First-principles data

HSE06 + transition-state theory with r2SCAN prefactors predicts that an interstitial H2 molecule in amorphous In-Ga-Zn oxide (In:Ga:Zn = 2:1:1) (mean over sites beside voids) (remark: a learned potential made the glass; not checked against measurements) has a decimal logarithm of the lowest-barrier H2 hopping rate per second at 100 °C, charge 0 of -0.7, a decimal logarithm of the lowest-barrier H2 hopping rate per second at 250 °C, charge 0 of 3.1 and a decimal logarithm of the lowest-barrier H2 hopping rate per second at 400 °C, charge 0 of 5.2.
HSE06 + transition-state theory with r2SCAN prefactors gives an interstitial H2 in amorphous InGaZnO_x (In:Ga:Zn = 2:1:3) (sites beside voids, averaged) (remark: a learned potential made the glass; not checked against measurements) a log10(Γ/s⁻¹) of the minimum-barrier H2 → H(metal) + hydroxyl transition, q = 0, T = 100 °C of 6.4, a log10(Γ/s⁻¹) of the minimum-barrier H2 → H(metal) + hydroxyl transition, q = 0, T = 250 °C of 8.0 and a log10(Γ/s⁻¹) of the minimum-barrier H2 → H(metal) + hydroxyl transition, q = 0, T = 400 °C of 9.0.
DD-PBE0 + transition-state theory with r2SCAN prefactors gives H interstitial in amorphous Ga-Zn-O (Ga:Zn = 1:2) (mean of the values at the individual sites) (remark: a learned potential made the glass; not checked against measurements; in r2SCAN it would probably ionise first at some sites) a log10 rate constant (s⁻¹) at 100 °C for M–H → M′–H transfer over the lowest barrier, q = -1 of 2.1, a log10 rate constant (s⁻¹) at 250 °C for M–H → M′–H transfer over the lowest barrier, q = -1 of 5.3 and a log10 rate constant (s⁻¹) at 400 °C for M–H → M′–H transfer over the lowest barrier, q = -1 of 7.1.
HSE06 + transition-state theory with r2SCAN prefactors predicts that an O vacancy in amorphous In-Ga-Zn oxide (In:Ga:Zn = 1:1:4) (mean over sites) (remark: a learned potential made the glass; not checked against measurements) has a base-10 logarithm of the transition-state-theory rate (per second) for the lowest-barrier vacancy hop, q = +2, 100 °C of 4.7, a base-10 logarithm of the transition-state-theory rate (per second) for the lowest-barrier vacancy hop, q = +2, 250 °C of 7.1 and a base-10 logarithm of the transition-state-theory rate (per second) for the lowest-barrier vacancy hop, q = +2, 400 °C of 8.5.